According to DFT-r2SCAN, Cr replacing W in cubic HfZrW4 (#216) (1/16 substitution) has an electronic DOS in a window of about ±0.4 eV centered on the Fermi energy of 0.457 states/eV per atom.
At the SevenNet-l3i5 (machine-learned potential) level, Sc replacing Zr (site 2 of 3) in rhombohedral HfZr3CN3 (#160) (1/12 substitution) shows a substitution energy of -0.13 eV.